Task: estimate the r2SCAN+rVV10 result for Tl3NbSe4 [I-43m].
Answer: magnetic moment per atom 0.00 μB per atom

Task: estimate the r2SCAN result for Ba2Sc3Rh9 [P4/mmm, #123] (remark: the magnetic order is undecided).
Answer: magnetic moment per atom 0.05 μB per atom

Q: What does r2SCAN+rVV10 give for Ba11Te3S6F4 [R-3m]?
A: The magnetic moment per atom is 0.00 μB per atom.

Q: What does r2SCAN give for LuIr4B4 [P4_2/n, #86]?
A: The magnetic moment per atom is 0.00 μB per atom.

Task: estimate the r2SCAN result for Al2V2Re2O15 [R-3, #148].
Answer: magnetic moment per atom 0.00 μB per atom

Q: What does r2SCAN+U give for FeAsO4 [I-4, #82]?
A: The magnetic moment per atom is 0.00 μB per atom.

Task: estimate the r2SCAN result for Li3AlSe3 [P3m1, #156].
Answer: magnetic moment per atom 0.00 μB per atom

Task: estimate the r2SCAN result for BiCuW2O8 [C2/c, #15].
Answer: magnetic moment per atom 0.00 μB per atom

Task: estimate the r2SCAN result for RbKBi2O6 [R3, #146].
Answer: magnetic moment per atom 0.00 μB per atom

Task: estimate the r2SCAN result for NaInO2 [R-3m].
Answer: magnetic moment per atom 0.00 μB per atom

Task: estimate the r2SCAN result for Cs3SbO4 [P2_1/m, #11].
Answer: magnetic moment per atom 0.00 μB per atom

Task: estimate the r2SCAN result for Zn2AlAsO6 [R3].
Answer: magnetic moment per atom 0.00 μB per atom